Calculations on W2TlInO2Br8 [P-1] with rev-vdW-DF2 (remark: doubtful: it relaxed to a cell whose proportions differ from the given one's by over 8%) yield a density of states within about 0.4 eV of the Fermi energy of 0.569 states/eV per atom and a mixing energy relative to WTlOBr4 and WInOBr4 in the C2/m structure of -0.609 meV atom⁻¹.

Calculations on Ta replacing Nb (Ta(Nb)) in cubic perovskite BaNbO3 [Pm-3m] (1 in 8) with rSCAN (remark: doubtful: the k-mesh, or the interpolation on it, may be too coarse) yield a density of states within about 0.4 eV of the Fermi energy of 0.283 states/eV per atom.